First-principles data

- LiYSeTe (#156): WC average volume per atom 27.6 Å³ per atom